DFT results

Task: estimate the hybrid DFT (HSE06) result for La incorporated on the Hf sublattice neighboring Ta incorporated on the Hf sublattice (La_Hf–Ta_Hf) in m-HfO2 (charge +1, spin 1/2, about C1 symmetry, nucleus: Hf with 7 O at 2.02 to 2.23 Å, 3.12 Å from the atom with the most spin) (remark: the isotropic part lacks core polarization).
Answer: smallest-magnitude principal value of the ¹⁷⁷Hf hyperfine tensor -7.29 MHz, ¹⁷⁷Hf HFC principal value Aii (second largest in magnitude) -7.43 MHz and largest-magnitude principal value of the ¹⁷⁷Hf hyperfine tensor -8.44 MHz